Manganese at an interstitial site in diamond-cubic germanium (at the measured lattice, charge +1, spin 2, about C3v symmetry, nucleus: Ge with 4 Ge at 2.45 to 2.51 Å and 1 Mn at 2.86 Å, 2.86 Å from the atom with the most spin, mean of 3 alike) was studied in HSE06 (remark: the isotropic part lacks core polarization), where its smallest-magnitude principal value of the ⁷³Ge hyperfine tensor equals -2.29 MHz, its ⁷³Ge hyperfine principal value A_2 (ordered by magnitude) equals -2.67 MHz and its principal component of A(⁷³Ge) with the largest absolute value equals -4.22 MHz.